C₁₅H₁₁F₃N₂O₂Pd in #9
functional: r²SCAN+rVV10
m_e*[010]: 1.1 m_0
m_e* along c: 5.2 m_0

Mg3Fe2O5 in P-1
functional: r²SCAN+U
effective electron mass at 14° to the [011̄] direction: 0.38 m_0
effective electron mass at 28° to the [11̄1̄] direction: 0.40 m_0
effective electron mass at 13° to the [110] direction: 0.44 m_0

InMnF₅ in #71
functional: r²SCAN+U
electron effective mass along the a axis: 0.51 m_0
m_e*[010]: 0.53 m_0
m_e* along c: 0.53 m_0

Zn2O(SO4) in C2/m
functional: r2SCAN
m_e*[010]: 0.39 m_0
effective mass of conduction electrons along a direction inclined 10° to the reciprocal lattice vector a*: 0.43 m_0
effective mass m_n* for electrons 10° away from the c axis: 0.51 m_0

Ag2CoI4 in I-42m
functional: r²SCAN+U+rVV10
in-plane (ab) electron effective mass: 8.9 m_0

AuRbPSeS₂ in #12
functional: r²SCAN+rVV10
m_e*[010]: 0.23 m_0
effective mass m_n* for electrons 5° away from the c axis: 0.39 m_0
effective mass of conduction electrons along a direction inclined 5° to the reciprocal lattice vector a*: 1.4 m_0

LaMgAuTe3 in P21/m
functional: r²SCAN+rVV10
effective electron mass at 2° to the a direction: 0.16 m_0
m_e*[010]: 0.19 m_0
electron mass 2° off the ab-plane normal: 4.1 m_0

AgGaSe₂O₈ in #147
functional: r2SCAN
in-plane (ab) electron effective mass: 0.44 m_0
m_e* along c: 0.45 m_0

CaGe₂NbO₇ in #5
functional: r2SCAN
effective electron mass at 20° to the [101] direction: 3.7 m_0
m_e*[010]: 6.0 m_0
m_e* along [101̄]: 14 m_0

Al₂Ba₃Sb₄ in #62
functional: r²SCAN+rVV10
electron effective mass along the a axis: 0.65 m_0
m_e*[010]: 1.1 m_0
m_e* along c: 1.8 m_0

C₄H₁₂Cl₃CuN₂ in #15
functional: r²SCAN+rVV10
effective mass m_n* for electrons 7° away from the c axis: 0.73 m_0
m_e*[010]: 0.84 m_0
effective mass of conduction electrons along a direction inclined 7° to the reciprocal lattice vector a*: 1.1 m_0

Na4SnO4 in Cmcm
functional: r2SCAN
electron effective mass along the a axis: 0.40 m_0
m_e* along c: 0.42 m_0
m_e*[010]: 0.42 m_0

Sr₃NaSb₂H in #71
functional: r²SCAN+rVV10
m_e* along c: 0.57 m_0
m_e*[010]: 0.60 m_0
electron effective mass along the a axis: 1.7 m_0

Na₂PO₂N in #36
functional: r2SCAN
electron effective mass along the a axis: 0.46 m_0
m_e*[010]: 0.50 m_0
m_e* along c: 0.61 m_0

WCaF₆ in #148
functional: r²SCAN+U
in-plane (ab) electron effective mass: 25 m_0
m_e* along c: 9.9 m_0

C₄H₁₂Co₂N₂O₈P₂ in #2
functional: r²SCAN+U+rVV10
effective mass m_n* for electrons 12° away from the c axis: 18 m_0
effective electron mass at 15° to the a direction: 21 m_0